Calculated properties

HLE17 gives LaAuO2 in Pnnm, #58 ((010)-plane biaxial strain: +0.5%) a direction-averaged hole mass m_h (harmonic mean) of 1.290 m_0.
HLE17 predicts that MgZnPbTiO6 in R3, #146 has a direction-averaged hole mass m_h (harmonic mean) of 1.741 m_0.
HSE06 hybrid DFT predicts that RbK4LiAs2 in R-3m (remark: doubtful) has a direction-averaged hole mass m_h (harmonic mean) of 1.227 m_0.
DFT (PBEsol) gives LaTiNO2 in I2_12_12_1, #24 (remark: doubtful) a direction-averaged hole mass m_h (harmonic mean) of 0.857 m_0.
DFT-LDA gives Pb3SnHf2O9 in P4/mmm, #123 (at a pressure of 1.5 GPa) a direction-averaged hole mass m_h (harmonic mean) of 1.711 m_0.
r2SCAN meta-GGA gives C18H16N2O4 in P-1, #2 (biaxially strained by -3% in the (100) plane, cell otherwise fixed) (remark: doubtful) a direction-averaged hole mass m_h (harmonic mean) of 5.125 m_0.
DFT-LDA predicts that CH3N3O2S in P-1, #2 (remark: doubtful) has a direction-averaged hole mass m_h (harmonic mean) of 4.340 m_0.
r2SCAN meta-GGA gives Rb2InBiCl6 in R3, #146 (lattice parameters set to K2InBiCl6 values) a direction-averaged hole mass m_h (harmonic mean) of 0.283 m_0.
r2SCAN meta-GGA predicts that Ca5MgTe5S in Cm has a direction-averaged hole mass m_h (harmonic mean) of 0.437 m_0.
DFT (PBEsol) predicts that KIn2GaI4 in P2/m, #10 (remark: doubtful) has a direction-averaged hole mass m_h (harmonic mean) of 0.234 m_0.
r2SCAN meta-GGA predicts that Sc3Ga2Al2N7 in R3m, #160 (ε_[11-20] = +2.4%, uniaxial) has a direction-averaged hole mass m_h (harmonic mean) of 0.556 m_0, an energy relative to the unstrained structure of 6.471 meV/atom and a longitudinal stress in uniaxial tension (+) or compression (−) of 8.506 GPa.
GLLB-SC predicts that S in P21/c (at 4 GPa) has a direction-averaged hole mass m_h (harmonic mean) of 1.153 m_0.
r2SCAN meta-GGA gives tetragonal SrZrO3 in I4/mcm (at 3 GPa) a direction-averaged hole mass m_h (harmonic mean) of 2.530 m_0.
LAK predicts that In2Al5Sb6As in R3m (remark: doubtful: the gap is so narrow that the bands may be inverted) has a direction-averaged hole mass m_h (harmonic mean) of 0.177 m_0.
GLLB-SC gives KTaO3 in Pm-3m (+1% biaxial strain in the (110) plane) (remark: doubtful) a direction-averaged hole mass m_h (harmonic mean) of 1.544 m_0.
rev-vdW-DF2 predicts that stannous sulfide (SnS) in P2_1/m, #11 ((001)-plane biaxial strain: +1%) has a direction-averaged hole mass m_h (harmonic mean) of 0.151 m_0, an energy relative to the unstrained structure of 1.254 meV/atom and an average in-plane normal stress (+ tensile, − compressive) of 0.866 GPa. Experimentally, unstrained SnS (orthorhombic, Pnma) has a hole mass of 0.95 m_e (density-of-states).
DFT (PBEsol) predicts that Cd5Mg2Te7 in R3m has a direction-averaged hole mass m_h (harmonic mean) of 0.224 m_0.
optB86b-vdW gives Sr2CN2F2 in P-3m1 (remark: doubtful) a direction-averaged hole mass m_h (harmonic mean) of 6.082 m_0.
HISS gives CsIBr in Cm, #8 (remark: doubtful) a direction-averaged hole mass m_h (harmonic mean) of 0.383 m_0.
DFT (PBEsol) predicts that BaSrHf2O6 in I-42m, #121 (remark: doubtful) has a direction-averaged hole mass m_h (harmonic mean) of 2.263 m_0.
r2SCAN meta-GGA gives dialuminum triselenide (Al2Se3) in Imm2, #44 a direction-averaged hole mass m_h (harmonic mean) of 0.922 m_0.
DFT (PBEsol) predicts that Ta2MoO8 in Cmm2, #35 has a direction-averaged hole mass m_h (harmonic mean) of 2.396 m_0.
TASK gives 8H-carborundum in P6_3mc, #186 ((11-20)-plane biaxial strain: -0.8%) a direction-averaged hole mass m_h (harmonic mean) of 0.548 m_0. When unstrained SiC (4H, P63mc) is measured, the hole mass is 1 m_e (density-of-states).
DFT (PBEsol) gives C4H14Br2CoN2O6 in P2_1/c, #14 (remark: doubtful) a direction-averaged hole mass m_h (harmonic mean) of 5.474 m_0.